DFT results

Within DFT (PBEsol), the (101) surface plane of IrIn2 (I4/mcm, No. 140) (12.8 Å film) is found to have an E_surf of 1.1 J m⁻².

Within DFT (LDA), the (110) surface plane of ordered Mg0.5Hg0.5Te (I-42d, No. 122) (9.1 Å film) (remark: doubtful: it includes the strain energy of another functional's geometry) is found to have an E_surf of 0.3 J m⁻².

Within DFT (PBEsol), the (001) surface plane of SrY2F8 (C2, No. 5) (5.1 Å film) is found to have an E_surf of 0.5 J m⁻².

Within optB88-vdW, the (010) surface plane of double perovskite La2CoPtO6 (8.7 Å film) (remark: doubtful: it includes the strain energy of another functional's geometry) is found to have an E_surf of 1.3 J m⁻².

The (100) surface plane of ordered LaSe0.8S0.2 (I4/mmm, No. 139) (8.5 Å film) was studied in r²SCAN+SOC, where its E_surf equals 1.0 J m⁻².

Within SOGGA, the (010) surface plane of ordered Cs0.4Li0.6Br (C2/m, No. 12) (4.3 Å film) (remark: doubtful: it includes the strain energy of another functional's geometry) is found to have an E_surf of 0.1 J m⁻².

Within DFT (r2SCAN), the (100) surface of Pd7InSb2 (I4/mmm) (6.0 Å film) is found to have an E_surf of 1.2 J m⁻².

The (100) surface plane of Cd6SSe5 (Cmmm, No. 65) (8.4 Å film) was studied in DFT (r2SCAN), where its E_surf equals 0.4 J m⁻².

The (001) surface of TaNb4Se2S2 (C2/m) (20.8 Å film) was studied in hybrid DFT (HSE06) (remark: doubtful: it includes the strain energy of another functional's geometry), where its E_surf equals 0.8 J m⁻².

The (10-10) surface plane of La3NiIn3Ge2 (P-62m, No. 189) (12.9 Å film) was studied in DFT (PBEsol), where its E_surf equals 1.0 J m⁻².

The (110) surface plane of Y4N2STe2 (C2/m, No. 12) (11.1 Å film) was studied in HSEsol+SOC (remark: doubtful: it includes the strain energy of another functional's geometry), where its E_surf equals 0.8 J m⁻².

The (110) surface plane of Sc2RuNi (Fm-3m, No. 225) (4.4 Å film) was studied in hybrid DFT (HSE06) (remark: doubtful: it includes the strain energy of another functional's geometry), where its E_surf equals 1.7 J m⁻².

The (110) surface plane of Zn2OSe (I-42d, No. 122) (7.2 Å film) was studied in PBEsol+D3(BJ) (remark: doubtful: it includes the strain energy of another functional's geometry), where its E_surf equals 1.0 J m⁻².

The (10-10) surface of Ti2SnO6 (P-31m) (13.0 Å film) was studied in DFT (LDA) (remark: doubtful: it includes the strain energy of another functional's geometry), where its E_surf equals 2.1 J m⁻².

Within HSEsol, the (100) surface plane of Fe2Pt3 (Fdd2, No. 43) (6.9 Å film) (remark: doubtful: it includes the strain energy of another functional's geometry) is found to have an E_surf of 1.7 J m⁻².

The (001) surface plane of ordered PtGe0.5Sn0.5 (Pmmn, No. 59) (13.7 Å film) was studied in SevenNet-l3i5 (machine-learned potential), where its E_surf equals 0.6 J m⁻².